First-principles data

P diffusion along the Σ9 (114)[1-10] symmetric tilt grain boundary in bcc Mo by r2SCAN (remark: this method missed its lab check) => solute segregation energy from the preferred site in bulk molybdenum (negative for binding) -2.12 eV